Computed values

With r2SCAN with spin-orbit coupling, by independent particles and with the shift to HSE06's gap, we obtain for Al1 Sb1 Te1 Zn1 [R3m, #160] (gap: HSE06, wavelength: 589, thickness: 500) a polarization-dependent absorption edge shift including spin-orbit effects of 0.37 eV, a linear absorption coefficient at a wavelength of 589 nm including spin-orbit effects of 0.73 per μm, an upper limit of solar power conversion efficiency (PCE) for a 500 nm film with SOC included of 17.2 % and a high-frequency dielectric constant in the independent-particle approximation with spin-orbit coupling of 8.57. Calculations on As1 K2 Na1 [P6$_3$/mmc, #194] (gap: G0W0, wavelength: 589, thickness: 500) with r2SCAN with spin-orbit coupling, by independent particles and with the shift to G0W0's gap yield a polarization-dependent absorption edge shift including spin-orbit effects of 0.23 eV, a linear absorption coefficient at a wavelength of 589 nm including spin-orbit effects of 8.89 per μm, an upper limit of solar power conversion efficiency (PCE) for a 500 nm film with SOC included of 26.0 % and a high-frequency dielectric constant in the independent-particle approximation with spin-orbit coupling of 5.92.